| crystal | space group | case | method | remark | result |
|---|---|---|---|---|---|
| gas-phase dissociative ionization e⁻ + W(OMe)3 → W(OMe)2⁺ + OCH3 + 2 e⁻ | - | - | B2GP-PLYP-D3(BJ)//ωB97X-D3(BJ) | not checked against measurements | thermochemical threshold energy at 0 K 10.19 eV |
| GaEt3 adsorbed on hydroxylated rutile SnO2(110), with 4.7 terminal OH and 4.7 bridging OH per nm² | - | molecular adsorption, coverage 0.78 nm⁻² | r2SCAN+rVV10 | the gap nearly closes, so it's sensitive to the cell and method; at best metastable, as a reacted form is lower in r2SCAN+rVV10 | deformation energy of the surface 0.19 eV; deformation energy of the adsorbate 0.21 eV; interaction energy of the deformed adsorbate and surface -1.43 eV; nonlocal dispersion term of the adsorption energy -0.53 eV |
| CaZn2Al2 | I4/mmm | r2SCAN structure | LAK + Boltzmann transport with a constant mean free path | the same calculation in r2SCAN missed its lab check | ordinary weak-field Hall coefficient at 295 K (negative if electron-like) (field along a) 1.15 ×10⁻¹⁰ m³/C; ordinary weak-field Hall coefficient at 295 K (negative if electron-like) (field along c) 2.50 ×10⁻¹⁰ m³/C; ordinary weak-field Hall coefficient at 295 K (negative if electron-like) (averaged over directions) 1.60 ×10⁻¹⁰ m³/C |
| bare Rh(111) surface | - | As atom (bonded to 3 H, and to Rh of the surface) of intact adsorbed AsH3, adsorption density 1.01 nm⁻² | RPBE ΔSCF on r2SCAN+rVV10 geometries | its lab check passed, but had no case like this; its calibration, in a metal, may not carry over; at best metastable, as a reacted form is lower | core-level As 3d5/2 binding energy (from the Fermi level, calibrated to one measured line) 42.48 eV |
| amorphous Si3N4 with 4.3 NH2 and 4.3 NH per nm² | - | full inhibitor layer of 1,2,4-triazole (bound by triazole + NH2* → C2H2N3* + NH3), 1.16 nm² cell, 3.4 molecules per nm² | r2SCAN+rVV10 | one patch of a glass that a learned potential made; the slab has a lower form; this layer may not form | highest occupied level of the slab (relative to vacuum) -6.67 eV; lowest unoccupied level of the slab (relative to vacuum) -2.62 eV |
| the reaction Mo((CH3)3CN)2(N(CH3)2)* → Mo((CH3)3CN)(N(CH3)2)* + (CH3)3CN* on Mo(111) | - | - | optB88-vdW//rev-vdW-DF2 | the same calculation in rev-vdW-DF2 missed its lab check | activation barrier from the adsorbed reactant 0.30 eV |
| A-type La2O3 | - | complex formed by B substituting for La and the La vacancy (BLa–VLa), ground-state configuration along the migration path | DFT-HSE06 | a rival form or path lies close; not checked against measurements | relaxation volume (charge -3, Fermi level at the valence band top) 11.7 Å³; relaxation volume (charge -3, Fermi level at the conduction band bottom) 9.2 Å³ |
| amorphous HfO2 surface with an OH density of 6.7 nm⁻² | - | reaction benzaldehyde → benzaldehyde* (bound by its C and its O), 1.19 nm² supercell, gas pressure 10 Pa | transition-state theory on ωB97M-V//r2SCAN+rVV10 | r2SCAN+rVV10 missed its lab check on sticking probabilities; one patch of a glass that a learned potential made; the product can fall back, so it assumes a further step that takes 1 s | log10 of the net rate per site in s⁻¹, ignoring competing reactions (150 °C) -6.9; log10 of the net rate per site in s⁻¹, ignoring competing reactions (250 °C) -6.5; log10 of the net rate per site in s⁻¹, ignoring competing reactions (350 °C) -7.8; log10 of the net rate per site in s⁻¹, ignoring competing reactions (450 °C) -8.7 |
| the reaction Ir(chd)* → Ir(cyclo[CH2CHCHCHCHCH])* + H* on Ir(111) | - | chd: 1,3-cyclohexadiene | rev-vdW-DF2 | this method puts whole depositions too far uphill | reaction energy (each species adsorbed separately) -0.08 eV |
| La- and Nb-codoped o-ZrO2 (Pca2₁), La at 6.25% and Nb at 6.25% of the cation sublattice | - | one Zr28La2Nb2O64 quasi-random supercell as a single-domain (001) film, equibiaxial strain of 0%, Voigt axes set with 1 on the long axis and 3 on the polarization vector counted from the fluorite structure | DFT-r2SCAN | not checked against measurements | piezoelectric constant d33,f of a clamped film (along its normal) -5.12 pm/V |
| (101)-oriented α-cristobalite SiO2 with a single-silanol surface concentration of 4.9 × 10¹⁴ cm⁻² | - | O atom (in Cl3HHfLaO2; bonded to H and La; accepting an H bond from O) of the adsorbed product of the step La-O-H* + HfCl4 → La-O-HfCl3* + HCl (earlier: LaCp3 binds at O-H and loses Cp as CpH, then H2O replaces the grafted group's Cp with OH, releasing CpH (twice)), adsorption density 0.61 nm⁻² | HSE06 ΔSCF on r2SCAN+rVV10 geometries | not checked against measurements; the product may have lower forms | core-level O 1s binding-energy shift (relative to O bonded to 2 H in gaseous H2O) -3.57 eV |
| perovskite-type PbTiO3 | - | (001) layer biaxially strained by -2%, P4mm space group, pseudocubic a axis no longer than b | DFT (LDA) | not checked against measurements | lattice constant a 3.844 Å; lattice constant b 3.844 Å; lattice constant c 4.086 Å; volume per formula unit 60.39 Å³; mean bond angle at the anions that join octahedra 167.9 degrees |
| gas-phase dissociative ionization e⁻ + SiF2(OEt) → SiF2 + OEt⁺ (rearranged) + 2 e⁻ | - | - | ωB97M-V//ωB97X-D3(BJ) | not checked against measurements | thermochemical threshold energy at 0 K 8.88 eV |
| inward diffusion of H at the ferromagnetic Ni(111) surface | - | 2.1 H nm⁻², initial state: lowest-energy site ≤ 2.15 Å deep, final state: lowest-energy site 2.15–4.3 Å deep | r2SCAN+rVV10 on rescaled rev-vdW-DF2 geometries | - | overall barrier (without zero-point energy) 0.51 eV |
| reaction [SiF3(OH)3]²⁻ + HF ⇌ [SiF4(OH)2]²⁻ + H2O in aqueous solution | - | - | ωB97M-V/C-PCM//B3LYP-D4 with no outer waters | not checked against measurements, and ωB97M-V/SMD's mean absolute error on binding constants is 8.1 log units | log10 of the equilibrium constant at 25 °C 12.6 |
| dissociation of gaseous LuI3⁺ into LuI2 and I⁺ | - | - | ωB97M-V//ωB97X-D3(BJ) | not checked against measurements; includes a large, rough spin-orbit shift | dissociation energy at 0 K 4.85 eV |
| formation of W((CH3)3CN)* and O* from WO((CH3)3CN)* on the (110) surface of tungsten | - | - | r2SCAN+rVV10//rev-vdW-DF2 | this method puts whole depositions too far uphill; a bond is so stretched that an adsorbate may be little more than its pieces; a ligand is bound by another atom than usual | reaction energy (each species adsorbed separately) -0.53 eV |
| unimolecular decomposition of Si3Cl8(g) to SiCl3SiClSiCl3(g) and Cl(g) | - | parent molecule: octachlorotrisilane | r2SCAN-D4//ωB97X-D3(BJ) | not checked against measurements | bond dissociation energy at 0 K 4.37 eV |
| bare Ru(0001) surface | - | F atom (in C2H6FSi; bonded to Si, and to Ru of the surface) of reacted SiMe3F (split into C2H6FSi (on Ru) and CH3 (on Ru)), adsorption density 0.99 nm⁻² | PBEsol ΔSCF on r2SCAN+rVV10 geometries | not checked against measurements; other products may be lower | core-level F 1s binding-energy shift (relative to F bonded to Si in gaseous SiMe3F, after adding the adsorbate-free surface's work function) -1.53 eV |
| α-Al2O3 | - | P substituting for O (PO), charge 0, spin 1/2, about C2 symmetry, nucleus: O with 4 Al at 1.87 to 1.98 Å, 2.76 Å from the atom with the most spin, mean of 2 alike | DD-PBE0 on HSE06 geometries | - | isotropic ¹⁷O hyperfine coupling a -46.2 MHz; axial ¹⁷O hyperfine coupling b (A∥ = a + 2b) -8.90 MHz; quadrupole coupling eQVzz/h of ¹⁷O 2.09 MHz; net spin on the atom (in its Voronoi cell) 0.064 electrons |
| P21/c Hf0.5Zr0.5O2 co-doped with 6.25% Al and 6.25% Gd on the cation sublattice, charge-compensated by vacancies on 3.12% of O sites | - | zero external stress, random alloy modelled by one Hf14Zr14Al2Gd2O62 SQS | r2SCAN+rVV10 | a more distorted form of the stress-free monoclinic phase is lower | mean Bader charge of Al 2.59 e; mean Bader charge of Hf 2.71 e; mean Bader charge of Zr 2.67 e; mean Bader charge of Gd 2.20 e; mean Bader charge of O -1.37 e |
| Sc vacancy on Al-terminated L12 Al3Sc(110) | - | lowest-energy termination, no surface reconstruction | DFT-PBEsol | the same calculation in r2SCAN missed its lab check on pure metals' adatoms; a lower path may exist | migration barrier (along [001]) 2.01 eV; activation energy of diffusion, formation plus migration (along [001], stoichiometric crystal at 300 °C) 3.15 eV |
| Cl at the Σ9 (221)[1-10] symmetric tilt grain boundary in fcc Cu | - | substituting for Cu, 2.61 solute atoms per nm² | DFT-r2SCAN | - | shortest Cl-Cu distance 2.39 Å; Bader charge of the Cl solute -0.62 e; expansion normal to the boundary, relative to the clean one 0.24 Å |
| SiN:H (Si-rich, amorphous, H content 13 at.%, model Si52N56H16) | - | one H2O molecule, static geometry at the minimum-energy site of one simulation cell, centre 2.32 Å from the closest atom of the guest-free glass, closest contact H···N = 1.83 Å | r2SCAN+rVV10 | the glass is a bond-switching model; for the intact gas, which may also react with the glass | harmonic wavenumber of the guest with the glass held still (highest mode) 3720 cm-1; harmonic wavenumber of the guest with the glass held still (2nd highest mode) 3160 cm-1; harmonic wavenumber of the guest with the glass held still (3rd highest mode) 1590 cm-1; harmonic wavenumber of the guest with the glass held still (4th highest mode) 940 cm-1; harmonic wavenumber of the guest with the glass held still (5th highest mode) 700 cm-1; harmonic wavenumber of the guest with the glass held still (6th highest mode) 450 cm-1 |
| LaF3 bulk phase | P-3c1 | etch reaction LaF3(s) + 2 Hacac(g) → LaF(acac)2(g) + 2 HF(g) | rev-vdW-DF2//r2SCAN+rVV10 | only r2SCAN+rVV10 has a lab check's verdict | overall reaction energy per atom removed 3.45 eV |
| monoclinic ZrO2 | #14 | Al substituting for Zr (AlZr), charge +1, spin 1, about C1 symmetry, nucleus: O with 3 Zr at 2.03 to 2.21 Å, 2.73 Å from the atom with the most spin | r2SCAN on HSE06 geometries | a lower, rearranged state exists; in a test radical the isotropic part was over 25% off the all-electron value | isotropic ¹⁷O hyperfine coupling a -6.91 MHz; axial ¹⁷O hyperfine coupling b (A∥ = a + 2b) -5.42 MHz |
| bixbyite In2O3 | #206 | S substituting for O (SO), electrically neutral | PBEsol (partly with r2SCAN force constants) + T-matrix and Boltzmann transport | the same calculation in r2SCAN missed its lab check | threshold defect concentration (lowering the lattice thermal conductivity at 300 K by 10%) 9.7e+19 cm⁻³ |
| a-In–Ga–Zn–O with cation ratio In:Ga:Zn = 5:1:6 | - | O atom (neighbours In at 2.12 Å (which has 4 O), In at 2.19 Å (5 O), In at 2.26 Å (4 O), In at 2.46 Å (5 O); 2.33 Å from the defect) at an O vacancy (charge 0; the missing O was bonded to 4 In; nearest metals In at 1.5 Å, In at 2.1 Å, In at 2.2 Å, In at 2.6 Å and Zn at 3.7 Å), smeared by 1 eV, energy axis anchored to the peak position measured for ZnO | LAK with a full core hole on r2SCAN geometries | such values missed their lab check; a learned potential made the glass | onset of the O K-edge absorption (where the cross-section reaches 0.25 Mb) 530.72 eV; centroid of the O K-edge absorption (over 528 to 548 eV) 537.86 eV; peak energy of the O K-edge absorption (1st of 3 peaks) 532.5 eV; peak energy of the O K-edge absorption (2nd of 3 peaks) 535.4 eV; peak energy of the O K-edge absorption (3rd of 3 peaks) 538.1 eV |
| reaction iPr-amd* → CH3CH(CH2)NC(CH3)NCH(CH3)CH3* + H* on Al-terminated θ-CuAl2(001) | - | iPr-amd: N,N'-diisopropylacetamidinate | RPBE//rev-vdW-DF2 | not checked against measurements | reaction energy (each species adsorbed separately) 0.27 eV |
| La7Os4C9 | #12 | crystal structure from r²SCAN, cell edges b, c, a in order of increasing length | r2SCAN + SOC + Boltzmann transport with a constant mean free path | the same calculation in r2SCAN missed its lab check | apparent carrier density from the size of the mean Hall coefficient at 295 K 0.902 ×10²² cm⁻³; Hall mobility at 295 K per nm of mean free path 1.06 cm²/(V s) |
| InGaZnO4 | P2/m | vacancy of Zn next to interstitial H, with its cations ordered, net spin 1 μB at charge +2 and 0 μB at charge +1 | DD-r2SCAN | - | mass-weighted displacement ΔQ between the charge states (+2/+1) 3.21 amu^½ Å; largest displacement of an atom between the charge states (+2/+1) 0.22 Å |
| single gas-phase pair of neutral Al and K atoms | - | lowest state found, E(AB) − E(A) − E(B) | scalar-relativistic ωB97M-V | not checked against measurements | interaction energy (0.9 Å apart) 113.7 eV; interaction energy (1 Å apart) 79.97 eV; interaction energy (1.1 Å apart) 54.69 eV; interaction energy (1.2 Å apart) 37.21 eV; interaction energy (1.3 Å apart) 25.50 eV; interaction energy (1.4 Å apart) 17.75 eV |